EAM (force field) predicts that Fe4Co2NiPd (space group Pmma, No. 51) (remark: doubtful: the cell and its end members may not have kept one structure) has a mixing energy relative to Fe2CoNi and Fe2CoPd in the Pmma structure of 17.45 meV/atom.

EAM (force field) gives Fe8Co4NiPd3 (space group Pmm2, No. 25) (remark: doubtful: the cell and its end members may not have kept one structure) a mixing energy relative to Fe2CoNi and Fe2CoPd in the Pmma structure of 22.16 meV/atom.